Simulation summary

compound & case & method & r(Si–F) (newly formed bond, product) [angstrom] \\
\hline
Si(111), with one CH3 on each top Si atom & etch step (*Si)3Si(CH3) + HF(g) → (*Si)3SiF + CH4(g) (HF replacing CH3), 1.15 nm² cell & r2SCAN+rVV10 & 1.64 \\